Calculated properties

r²SCAN+SOC run on L10 RhV, -1% uniaxial strain along [100] finished: calculated band gap = 0.00 eV
DFT-PBEsol run on ZnPbSe₂ in C2/m, monoclinic finished: volume = 23.3 Å³/atom
PET-MAD-S 1.6 (machine-learned potential) run on GaAg₂Ca₃ in P4/mmm, tetragonal finished: lowest optical phonon at the zone centre (negative if imaginary) = 65.23 cm⁻¹
DFT-r2SCAN run on SnFeMnV in F4̄3m, cubic finished: volume = 13.2 Å³/atom
OFR2 run on ordered AlZrTe₀.₅Se₀.₅ in P4mm, tetragonal finished: formation energy = -0.34 eV/atom
PET-MAD-S 1.6 (machine-learned potential) run on LaKF4 in P4/mmm finished: bulk modulus = 58 GPa
DFT-HSE06 run on MoNb₇ in P4/mmm, tetragonal, +1.5% biaxial strain in the (110) plane finished: calculated band gap = 0.00 eV
PET-MAD-S 1.6+D3(BJ) (machine-learned potential) run on Tl3Ga3Se4Te2 in Cm finished: lowest optical phonon at the zone centre (negative if imaginary) = 30.18 cm⁻¹
DFT-HSE06 run on Ru₄Nb₄CN₃ in P1̄, triclinic (remark: doubtful: it includes the strain energy of another functional's geometry) finished: formation energy = -0.63 eV/atom
ωB97X run on NbAg₂CuS₃Te in Cm, monoclinic, Cm order with 67% unlike pairs finished: calculated band gap = 6.50 eV
AFQMC run on AgNCO in R3m, rhombohedral finished: cohesive energy = 4.706 eV/atom
EAM (force field) run on Cu₂AgNi in P2/m, monoclinic finished: lowest optical phonon at the zone centre (negative if imaginary) = 35.58 cm⁻¹